DFT results

At the DFT (r2SCAN) level, defect complex of N_O and H near the interface of amorphous SiO2 on amorphous InGaZnO4 (a-InGaZnO4 side of interface 2, d = 1.1 Å) (remark: one site in one model; one charge is only metastable; the glass itself may hold the carrier; the same calculation in HSE06 missed its lab check) shows a thermodynamic charge-state transition energy (+1/0) measured from the valence band top of amorphous InGaZnO4 of -0.44 eV.